Computed values

Calculations on TaNbP2 in Imm2 with DFT-PBEsol (remark: without LO-TO splitting) yield a top optical phonon of 400 cm-1.